First-principles data

DFT (PBEsol) run on diffusion of the interstitial H along the coincidence interface of RuAl(110) with N-terminated TiN(111), matched at 13:21 surface cells, rotated by 11.3°, TiN strained by 1.7% and -1.2% (remark: the same calculation in r2SCAN missed its lab check; an idealized interface) finished: segregation energy relative to the same defect in bulk RuAl (negative = favourable) = -0.24 eV